DFT results

Calculations on the reaction Be (adatom) + In (top layer) → Be (top layer) + In (adatom) (incorporation of an adatom) on clean InP(110) (1.47 nm² cell) with r²SCAN+rVV10 (remark: charges from the smooth valence density) yield a Bader charge of the Be atom (as an adatom) of 1.04 e and a Bader charge of the Be atom (in the top layer) of 1.57 e.

Calculations on Be on Ta's site in B-Ta2O5 (C2/c) with DFT-r2SCAN (remark: this charge state isn't settled) yield a net atomic charge of Be from Bader analysis, defect charge state +3 of 1.77 e, a net atomic charge of Be from Bader analysis, defect charge state +2 of 1.77 e, a net atomic charge of Be from Bader analysis, defect charge state +1 of 1.77 e, a net atomic charge of Be from Bader analysis, defect charge state 0 of 1.77 e and a net atomic charge of Be from Bader analysis, defect charge state -3 of 1.77 e.

Calculations on the point defect Be_Al in wurtzite aluminium nitride with DFT-r2SCAN yield a net atomic charge of Be from Bader analysis, defect charge state -1 of 1.73 e.

Calculations on the point defect Be_Sn in rutile tin(IV) oxide (#136) with DFT-r2SCAN (remark: this charge state isn't settled) yield a net atomic charge of Be from Bader analysis, defect charge state +2 of 1.76 e, a net atomic charge of Be from Bader analysis, defect charge state +1 of 1.77 e and a net atomic charge of Be from Bader analysis, defect charge state -2 of 1.79 e.

With r²SCAN+rVV10, we obtain for the point defect Be_Mo in molybdenite (molybdenum(IV) sulfide) (#194) a net atomic charge of Be from Bader analysis, defect charge state 0 of 1.67 e, a net atomic charge of Be from Bader analysis, defect charge state -1 of 1.67 e and a net atomic charge of Be from Bader analysis, defect charge state -2 of 1.67 e.

Calculations on the point defect Be_Si in GeSi₃ (#115) (an ordered alloy, on the 2g site with 2 Si + 2 Ge neighbours at a mean 2.38 Å) with DFT-r2SCAN (remark: may be far off, from a poor partition) yield a net atomic charge of Be from Bader analysis, defect charge state 0 of 1.47 e, a net atomic charge of Be from Bader analysis, defect charge state -1 of 1.47 e and a net atomic charge of Be from Bader analysis, defect charge state -2 of 1.48 e.

With r²SCAN+rVV10, we obtain for a neutral Be atom on Ga's site in GaN (0001) surface, 2×2, Ga adatoms, otherwise adsorbate-free (1.05 nm² cell) (remark: includes a rearrangement of the surface; the polar slab has an unscreened field) a Bader charge of the Be atom (in the top atomic layer (a site that bears an adatom)) of 1.73 e.

With DFT-r2SCAN, we obtain for the point defect Be_Mg in magnesium monoxide (#225) a net atomic charge of Be from Bader analysis, defect charge state 0 of 1.77 e.

With DFT-r2SCAN, we obtain for Be on C's site in 3C-SiC (F-43m) a net atomic charge of Be from Bader analysis, defect charge state +4 of 1.53 e, a net atomic charge of Be from Bader analysis, defect charge state +3 of 1.56 e and a net atomic charge of Be from Bader analysis, defect charge state -1 of 1.36 e.

Calculations on the point defect Be_B in Al₇BN₈ (#8) (an ordered alloy) with DFT-r2SCAN yield a net atomic charge of Be from Bader analysis, defect charge state -1 of 1.73 e.